First-principles data

| compound | symmetry | case | theory | density of states within about 0.2 eV of the Fermi level [states/eV per atom] |
|---|---|---|---|---|
| ScPb2BiS6 | Fm-3m | in the unit cell of ScPb2TaS6 | PBE | 0.445 |